DFT results

Mn1 S1 Se1 Zn1 (P3m1, #156), superlattice period 2 + 2 / HSE06 / largest spin moment on one atom: 4.517 μB
CdHgZn2Se2Te2 (Pmm2), 1 + 1 superlattice / Stillinger-Weber (force field) / shear modulus (Hill average): 23.04 GPa / Young's modulus (Hill average): 60.71 GPa
Co1 Ge2 La1 Ni1 (P4/nmm, #129), superlattice period 1 + 1 / PET-OMat-S (machine-learned potential) / volume: 17.4 Å³ per atom
Zr2CN (P4/nmm) / MACE-MPA-0 (machine-learned potential) / volume: 12.7 Å³ per atom